First-principles data

The reaction O-H* + MoO2Cl2 → O-MoO2Cl* + HCl at a full inhibitor layer of pyridine (bound by pyridine → pyridine*; 2.1 per nm²), less one molecule per cell, on amorphous SiO₂ surface with an OH density of 4.1 nm⁻² (1.45 nm² cell) was studied in HSE06-D3(BJ)//r²SCAN+rVV10 (remark: not checked against measurements; one patch of a glass that a learned potential made; the slab has a lower form), where its TS energy relative to separated reactants equals -0.27 eV, its reaction barrier from the adsorbed state equals 0.89 eV, its energy change of reaction from isolated reactants to adsorbed products equals -0.43 eV and its E(separated products) − E(separated reactants) equals -0.14 eV. Within r²SCAN+rVV10, the reaction N-[C4H8O]* + Hf(NEtMe)4 → N-Hf(NEtMe)3* + [C4H8O]NEtMe* (Hf(NEtMe)4 = tetrakis(ethylmethylamido)hafnium) at a full inhibitor layer of butanal (bound by butanal → C4H8O*; 0.9 per nm²) on amorphous Si3N4 with 4.3 NH2 and 4.3 NH per nm² (1.16 nm² cell) (remark: not checked against measurements; an unconfirmed saddle; its edge-sharing tetrahedra may be unusually reactive; one patch of a glass that a learned potential made; the slab has a lower form) is found to have a TS energy relative to separated reactants of 1.33 eV. Within optB88-vdW//r²SCAN+rVV10, the reaction Ru(tmm)(CO)3 → C7H5O3Ru* + H* (by C-H scission; Ru(tmm)(CO)3 = tricarbonyl(trimethylenemethane)ruthenium) at a full inhibitor layer of (dimethylamino)trimethylsilane (bound by SiMe3(NMe2) → SiC5H14N* + ½ H2; 1.9 per nm²) on bare Ru(0001) slab (1.57 nm² cell) (remark: not checked against measurements; the inhibitors move aside, over an unknown barrier; the top may be a constrained point on the way into the layer) is found to have a TS energy relative to separated reactants of 0.71 eV and an increase in TS energy caused by the inhibitor, relative to the uninhibited surface, each at its best site of 3.43 eV. The reaction Mo(PhEt)2 → C16H19Mo* + H* (by C-H scission; Mo(PhEt)2 = bis(ethylbenzene)molybdenum) at a full inhibitor layer of acetic acid (bound by AcOH → C2H3O2* + ½ H2; 7.4 per nm²), less one molecule per cell, on bare W(110) slab (1.48 nm² cell) was studied in r²SCAN+rVV10 (remark: not checked against measurements; an unconfirmed saddle), where its TS energy relative to separated reactants equals 1.38 eV, its reaction barrier from the adsorbed state equals 2.01 eV and its increase in TS energy caused by the inhibitor, relative to the uninhibited surface, each at its best site equals 5.28 eV. The reaction O-H* + HfCl4 → O-HfCl3* + HCl at a full inhibitor layer of (dimethylamino)trimethylsilane (bound by SiMe3(NMe2) + H* → SiC3H9* + C2H7N; 2.7 per nm²) on amorphous Al2O3 with 7.2 OH per nm² (1.11 nm² cell) was studied in rev-vdW-DF2//r²SCAN+rVV10 (remark: not checked against measurements; one patch of a glass that a learned potential made; the slab has a lower form), where its TS energy relative to separated reactants equals 0.17 eV, its reaction barrier from the adsorbed state equals 0.68 eV, its increase in TS energy caused by the inhibitor, relative to the uninhibited surface, each at its best site equals 1.50 eV, its energy change of reaction from isolated reactants to adsorbed products equals 0.00 eV and its E(separated products) − E(separated reactants) equals 0.01 eV. Within ωB97M-V//r²SCAN+rVV10, the reaction O-H* + Ru(tmm)(CO)3 → O-Ru(CO)3(tmm·H)* (Ru(tmm)(CO)3 = tricarbonyl(trimethylenemethane)ruthenium) at a full inhibitor layer of bis(dimethylamino)dimethylsilane (bound by SiMe2(NMe2)2 + H* → SiC4H12N* + C2H7N; 1.7 per nm²), less one molecule per cell, on amorphous HfO₂ surface with an OH density of 6.7 nm⁻² (1.19 nm² cell) (remark: not checked against measurements; one patch of a glass that a learned potential made) is found to have a TS energy relative to separated reactants of 0.70 eV, a reaction barrier from the adsorbed state of 1.67 eV, an increase in TS energy caused by the inhibitor, relative to the uninhibited surface, each at its best site of 0.15 eV and an energy change of reaction from isolated reactants to adsorbed products of -0.56 eV.